Computed values

Crystal & System & Theory & Remark & ΔBE(Ge 2p) vs. defect-free bulk [eV] \\
\hline
rutile germania & Co_Ge defect, charge -1, atom: Ge with 6 O at 1.85 to 1.92 Å, 2.8 Å from the defect & HSE06 ΔSCF on r²SCAN geometries & such values missed their lab check & -0.53 \\